Formula  Space group  Case  Functional  Remark  Result
GaMg₂Zr  I4/mmm, #139  -  HSE06 hybrid DFT  -  formation energy from the elements -0.1 eV per atom
CaZrN2O8  P-3  -  DFT (PBEsol)  doubtful  reciprocal of the direction-averaged inverse hole effective mass 1.798 mₑ
C₄TaV₅  P4/m, #83  -  DFT (PBEsol)  -  wavenumber of the lowest-lying optical phonon at the Brillouin zone centre (negative if imaginary) 158.2 cm⁻¹
SSeTi  Cc, #9  -  LAK  doubtful: it includes the strain energy of another functional's geometry  relative energy vs. I212121 ordering 0.413 meV atom⁻¹
TlNaZn3O4  Cm  -  MACE-MPA-0 (machine-learned potential)  -  wavenumber of the lowest-lying optical phonon at the Brillouin zone centre (negative if imaginary) 42.47 cm⁻¹
Fe₅NiPt₆  Immm, #71  -  DFT (PBEsol)  not the ground state  density of states N(E) averaged over approximately EF ± 0.4 eV 0.849 states/eV per atom; spin polarization near the Fermi level -34.09 %; largest on-site spin moment 3.008 Bohr magnetons
AuTa₂  C2/m, #12  using the V₂Au cell parameters  r2SCAN meta-GGA  -  bulk elastic modulus 409 GPa
CrO₆Sr₂Ta  P4/mbm, #127  in the ferromagnetic phase  DFT (PBEsol)  -  net spin moment 0.3 μ_B/atom
FeNb₂O₉Pb₃  P-3m1, #164  using the Ba₃FeNb₂O₉ cell parameters  DFT (PBEsol)  -  computed band-gap energy 0.0 eV
BiS₃Sc  R3c, #161  biaxial ε∥ = +2%, (0001) plane  HSE06 hybrid DFT  -  computed band-gap energy 2.6 eV
B₃In₃N₄Sb₂  Amm2, #38  -  r2SCAN+D3(BJ)  -  computed band-gap energy 0.0 eV
BaYSe2H  P4/mmm  -  DFT (PBEsol)  -  wavenumber of the lowest-lying optical phonon at the Brillouin zone centre (negative if imaginary) -226.6 cm⁻¹; average electronic part of the relative permittivity 6.831; static refractive index n(0) averaged over directions 2.614